We ran optB88-vdW//rev-vdW-DF2 on adsorbed CH3C(CH2)OH on Ru(10-15) (remark: the same calculation in rev-vdW-DF2 missed its lab check on binding energies) and found that its harmonic free energy of adsorption at 10 Pa (200 °C) is -0.60 eV, its harmonic free energy of adsorption at 10 Pa (300 °C) is -0.33 eV and its harmonic free energy of adsorption at 10 Pa (400 °C) is -0.06 eV.
We ran r2SCAN+rVV10 on the (100) surface of tetragonal (P42/nmc) HfO2 (indexed on the primitive cell, with water at a chemical potential of -1.5 eV from a free molecule's energy at 0 K, lowest termination found) (remark: not checked against measurements) and found that its water coverage is 5.4 H2O per nm².